First-principles data

## Ta5Cr (C2/m)
MACE-MPA-0 (machine-learned potential) results
formation energy: 0.02 eV per atom

## VRhSb (F-43m)
DFT (r2SCAN) results
formation energy: -0.42 eV per atom

## Sn3Se4 (R-3m)
DFT (r2SCAN) results
remark: doubtful: it includes the strain energy of another functional's geometry
formation energy: -0.39 eV per atom

## Nb5Ru6Pt (Immm)
hybrid DFT (HSE06) results
remark: doubtful: it includes the strain energy of another functional's geometry
formation energy: -0.43 eV per atom

## Ag3InTiSe4 (P-43m)
hybrid DFT (HSE06) results
formation energy: -0.60 eV per atom

## Zr2Si (P-62m)
PET-MAD-S 1.6 (machine-learned potential) results
formation energy: -0.77 eV per atom
expt.: Zr2Si (tetragonal, I4/mcm): formation enthalpy = -208.5 kJ/mol

## SrCaTi2O6 (I-42m)
DFT (PBEsol) results
formation energy: -3.27 eV per atom

## NbMoS4 (Cm)
r²SCAN+D3(BJ) results
formation energy: -1.16 eV per atom